Simulation summary

Formula	Case	Functional	Remark	Ionization energy [eV]
GeSb2Se4	sheet	LDA	doubtful	4.99
WMoS4	ultrathin sheet, +0.5% equibiaxial in-plane strain	r2SCAN	-	5.95
magnesium oxide	ultrathin sheet	PBE	-	4.93
Al2BN3	ultrathin sheet, +2% equibiaxial in-plane strain	PBEsol	-	5.41